Calculated properties

C₂H₂N₄O₁₂ in P2₁/c | r2SCAN+rVV10 | m_e*: 8.10 m₀